{"formula": "DyOsB2", "sg": "Pnma", "xc": "PBE", "formation energy [eV per atom]": -0.57}
{"formula": "chalcopyrite silver indium sulfide", "xc": "DD-RSH-CAM with spin-orbit coupling", "calculated excess of the least direct gap over the band gap by DD-RSH-CAM [eV]": 0.00}
{"formula": "anti-CdI2-type tantalum hemicarbide", "xc": "r²SCAN", "net magnetic moment [μB per atom]": 0.00}
{"formula": "Cr3AlSi5", "sg": "C2", "xc": "PBE", "density [g/cm³]": 4.89, "energy above competing phases [meV/atom]": 8, "cohesive energy [eV/atom]": 4.62, "states at Fermi level [per eV per atom]": 0.50}
{"formula": "K2Fe4O7", "sg": "P-31m", "xc": "r²SCAN", "calculated band gap [eV]": 1.29, "observed": "optical gap = 1.44 eV (hexagonal, powder, from absorption edge at 858 nm, UV-visible diffuse reflectance)"}
{"formula": "CsVS2", "sg": "Immm", "xc": "r2SCAN+rVV10", "formation energy [eV per atom]": -1.35}
{"formula": "Fe3PtC", "sg": "Pm-3m", "xc": "r²SCAN", "formation energy [eV per atom]": 0.02}
{"formula": "CsTl3F4", "sg": "R3m", "xc": "an optimally tuned hybrid (PBE-based)", "tuned share of exact exchange at short range [%]": 35.2, "spread of the Wannier function that it's tuned on [Å²]": 2.71}
{"formula": "Ca3ReN3", "sg": "P63/m", "xc": "r²SCAN", "volume [Å³ per atom]": 17.1}
{"formula": "Li6Co3I14", "sg": "P-1", "xc": "r²SCAN", "volume [Å³ per atom]": 31.0}
{"formula": "NiFeCrO4", "sg": "Imma", "xc": "PBE", "volume [Å³ per atom]": 10.3}
{"formula": "ScSn2NbO6", "sg": "R3", "xc": "r2SCAN+rVV10", "calculated band gap [eV]": 1.68}
{"formula": "Ca2Ni3Si5", "sg": "Ibam", "xc": "r²SCAN", "volume [Å³ per atom]": 15.1}
{"formula": "TaCoSi", "sg": "Pnma", "case": "spin polarisation off", "xc": "r²SCAN", "bulk modulus [GPa]": 253}
{"formula": "CaBe2GeSi", "sg": "I4mm", "xc": "PBE", "density [g/cm³]": 3.38, "energy above competing phases [meV/atom]": 36, "cohesive energy [eV/atom]": 3.76, "states at Fermi level [per eV per atom]": 0.22}
{"formula": "rutile nickel fluoride", "xc": "r²SCAN", "density [g/cm³]": 4.84, "cohesive energy [eV/atom]": 4.39, "observed": "density = 4.7 g/cm³ (tetragonal), cohesive energy = 4.26 eV per atom (heats of formation)"}
{"formula": "MgNiO(OH)F", "sg": "P3m1", "xc": "r2SCAN+U", "density [g/cm³]": 3.87}
{"formula": "NaBeSb", "sg": "P63/mmc", "xc": "HSE06", "calculated least direct gap [eV]": 2.13}
{"formula": "Ti2SiO5", "sg": "I41/amd", "case": "gap: HSE06, wavelength: 589, thickness: 500", "xc": "r2SCAN with independent particles and HSE06's gap, at 589 nm", "refractive index at 589 nm, if that lies below the direct gap": 2.57, "birefringence at 589 nm, if that lies below the direct gap": 0.415}
{"formula": "TlCuFe2S4", "sg": "Fmm2", "xc": "HSE06+D3", "formation energy [eV per atom]": -0.49}
{"formula": "ZnCoFe4O8", "sg": "F-43m", "xc": "r2SCAN+U", "volume [Å³ per atom]": 10.8}
{"formula": "RbTl2NbO4", "sg": "Imm2", "xc": "HSE06", "calculated least direct gap [eV]": 3.79}
{"formula": "TlTmTe2", "sg": "R-3m", "xc": "r2SCAN+rVV10", "formation energy [eV per atom]": -1.21}
{"formula": "C2ONBr", "sg": "P-1", "xc": "r2SCAN+rVV10", "volume [Å³ per atom]": 18.3}
{"formula": "RbLaHf2O6", "sg": "Pmc21", "xc": "HSE06", "calculated band gap [eV]": 5.39}
{"formula": "hcp nickel", "sg": "P63/mmc", "xc": "r²SCAN", "density [g/cm³]": 9.24, "cohesive energy [eV/atom]": 4.61, "states at Fermi level [per eV per atom]": 1.534, "observed": "Ni (fcc, Fm-3m): cohesive energy = 4.44 eV per atom; Ni (α): density = 8.9 g/cm³ (293 K)"}
{"formula": "HfTi2N3Br3", "sg": "Pmmn", "xc": "r2SCAN+D3", "net magnetic moment [μB per atom]": 0.00}
{"formula": "Er3Nb2B10", "sg": "P6/mmm", "xc": "PBE", "density [g/cm³]": 8.36, "states at Fermi level [per eV per atom]": 0.14}
{"formula": "CoFe5O8", "sg": "R-3m", "xc": "r²SCAN", "net magnetic moment [μB per atom]": 0.50}
{"formula": "Rb2Au3In", "sg": "Pmma", "xc": "PBE", "formation energy [eV per atom]": -0.33}
{"formula": "La2ZnO4", "sg": "Cmce", "xc": "r²SCAN", "volume [Å³ per atom]": 14.0}
{"formula": "KPt4P", "sg": "C2/m", "xc": "r²SCAN", "density [g/cm³]": 11.59, "energy above competing phases [meV/atom]": 35, "cohesive energy [eV/atom]": 4.84, "states at Fermi level [per eV per atom]": 0.42}